{"formula": "N_O with an additional F near the a-SiO2/a-InGaZnO4 interface, model 2", "case": "3.5 Å into the amorphous InGaZnO4 from interface 1", "xc": "HISS", "remark": "one site in one model; shallow levels aren't counted; includes a wider rearrangement of the stack; its depth differs with its charge", "stable charge state at the a-InGaZnO4 VBM [e]": 6}